First-principles data

compound & case & functional & remark & result \\
\hline
Ir(111) (clean) & band of the Si-H stretch of SiH bonded to three Ir (one mode per cell) at the reacting site after the step SiH2Cl* → SiH2* + Cl* (earlier: SiH2Cl2 dissociates at its bond to Cl), 1.0 nm² supercell & rev-vdW-DF2 & one H had left the Si atom beforehand, which the equation doesn't show; the product may have lower forms & mean internuclear distance r of the bonds taking part in the stretch 1.494 Å \\
otherwise H-saturated Si(110) surface & band of the Si-H stretch of SiH bonded to three Si (2 modes per cell) beside the reacting site before the step SiH2Cl2(g) → SiH2Cl* + Cl* (at two bonded surface atoms (bare Si and bare Ge)), 1.3 nm² supercell & PBEsol & - & mean internuclear distance r of the bonds taking part in the stretch 1.509 Å \\
hydroxylated monoclinic HfO2(-111), with 2.3 terminal OH and 2.3 bridging OH per nm² & band of the Hf-O stretch of O bonded to Hf and Mo (mixed with the Hf-O stretch of OH bonded to three Hf; the lower in wavenumber of 2 such; one mode per cell) at the reacting site after the step O-H* + O-MoO2Cl* → (O)2MoO2* + HCl (earlier: MoO2Cl2 binds at O-H and loses Cl as HCl), 1.3 nm² cell & r2SCAN+rVV10 & other bonds also changed, which the equation doesn't show; the product may have lower forms & mean internuclear distance r of the bonds taking part in the stretch 2.113 Å; Cartesian force constant of the bonded pair projected onto the bond axis 5.3 eV/Å² \\
α-cristobalite SiO2(101) with 4.9 single silanols per nm² & band of the Zr-O stretch of OH bonded to Zr (the higher in wavenumber of 2 such; one mode per cell) at the reacting site before the step Zr-O-H* + Hf(NMe2)4 → Zr-O-Hf(NMe2)3* + HNMe2 (earlier: ZrCl4 binds at O-H and loses Cl as HCl, then H2O replaces the grafted group's Cl with OH, releasing HCl (three times)), 1.6 nm² cell & PBEsol & - & mean internuclear distance r of the bonds taking part in the stretch 1.913 Å \\
Mo(110) (clean) & band of the symmetric Mo-O stretch of O bonded to three Mo (one mode per cell) at the reacting site after the step OMe* → O* + CH3* (earlier: OMe is adsorbed alone), 1.1 nm² supercell & r2SCAN+rVV10 & the product may have lower forms & mean internuclear distance r of the bonds taking part in the stretch 2.055 Å; Cartesian force constant of the bonded pair projected onto the bond axis 7.9 eV/Å² \\
amorphous InGaZnO4 with 6.9 OH per nm² & band of the O-H stretch of OH bonded to Ga and In (one mode per cell) at the reacting site before the step O-H* + O-AlMe2* → (O)2AlMe* + CH4 (earlier: AlMe3 monomer binds at O-H and loses Me as CH4), 1.2 nm² cell & PBEsol & one small patch, and a learned potential made the glass & mean internuclear distance r of the bonds taking part in the stretch 0.974 Å \\
Ru(0001) (clean) & band of the Zn-C stretch of CH2 bonded to C and Zn (one mode per cell) at the reacting site before the step ZnEt* → Zn* + Et* (earlier: ZnEt2 dissociates at its bond to Et), 1.0 nm² supercell & rev-vdW-DF2 & - & mean internuclear distance r of the bonds taking part in the stretch 1.975 Å \\
β-Si$_3$N$_4$(0001) with NH$_2$ and NH coverages of 6.0 and 6.0 nm⁻² & band of the antisymmetric Si-N stretch of N bonded to Hf and two Si (one mode per cell) at the reacting site after the step N-H* + HfBr4 → N-HfBr3* + HBr, 1.5 nm² supercell & PBEsol & the product may have lower forms & mean internuclear distance r of the bonds taking part in the stretch 1.707 Å \\
Al(111) (clean) & band of the antisymmetric Si-C stretch of CH3 bonded to Si (mixed with the rock of CH3 bonded to Si; 2 modes per cell) at the reacting site after the step SiMe3(NMe2) → SiMe3* + NMe2*, 1.1 nm² supercell & PBEsol & the product may have lower forms & mean internuclear distance r of the bonds taking part in the stretch 1.888 Å \\
Co(0001) (clean) & band of the symmetric Co-Mo stretch of Mo bonded to three Cl, five Co and O (mixed with the motion of the slab's own bonds; one mode per cell) at the reacting site after the step MoOCl4 → MoOCl3* + Cl*, 0.8 nm² supercell & PBEsol & the product may have lower forms & mean internuclear distance r of the bonds taking part in the stretch 2.185 Å \\
AlN(10$\bar{1}$0) passivated with one OH group on every outermost Al and one H atom on every outermost N & band of the Al-O stretch of OH bonded to Al (mixed with the bend of OH bonded to Al; motion of the slab's own bonds; 4 modes per cell) at the reacting site before the step O-H* + MoO2Cl2 → O-MoO2Cl* + HCl, 0.9 nm² supercell & PBEsol & - & mean internuclear distance r of the bonds taking part in the stretch 1.749 Å \\
bare Ge(100), with buckled dimers (p(2×2)) & band of the Hf-N stretch of N bonded to two C, Ge and Hf (mixed with the skeletal bend at N bonded to two C, Ge and Hf; skeletal bend at Ge bonded to three Ge and N; one mode per cell) at the reacting site after the step Hf(NMe2)4 → Hf(NMe2)3* + NMe2*, 1.3 nm² cell & PBEsol & another conformer than in r2SCAN+rVV10; the product may have lower forms & mean internuclear distance r of the bonds taking part in the stretch 2.208 Å \\
hydroxylated α-Al$_2$O$_3$(0001) with a bridging OH density of 15.3 nm⁻² & band of the O-H stretch of OH bonded to two Al (one mode per cell) at the reacting site after the step O-H* + RuCp2 → O-Ru(C5H5)* + CpH, 1.4 nm² supercell & PBEsol & the product may have lower forms & mean internuclear distance r of the bonds taking part in the stretch 0.972 Å \\
W(110) (clean) & band of the Ru-C stretch of C bonded to O, Ru and two W (mixed with the symmetric W-C stretch of C bonded to O, Ru and two W; the higher in wavenumber of 2 such; one mode per cell) at the reacting site after the step Ru(dmbd)(CO)3 → Ru(dmbd)(CO)2* + CO* (dmbd = 2,3-dimethylbutadiene), 1.1 nm² supercell & PBEsol & the product may have lower forms & mean internuclear distance r of the bonds taking part in the stretch 1.944 Å \\